DFT results

crystal	system	method	remark	Mo 3d5/2 binding energy (referenced to the Fermi level, calibrated to one measured line) [eV]	Mo 3d5/2 core-level shift with respect to the substrate line [eV]
bare Mo(110) slab	surface Mo atom (bonded to 10 Mo, and to Zn of the adsorbate; level with the adsorbate-free surface's top heavy atom; one of 4 alike) beside the adsorbed product of the step ZnEt* → Zn* + Et* (earlier: ZnEt2 dissociates at its bond to Et), θ = 0.89 nm⁻²	RPBE ΔSCF on r2SCAN+rVV10 geometries	its lab check passed, but had no case like this; the product may have lower forms	227.58	-0.32